DFT results

Task: estimate the r²SCAN result for orthorhombic Dy2InSe (Cmcm, No. 63).
Answer: volume 25.7 Å³/atom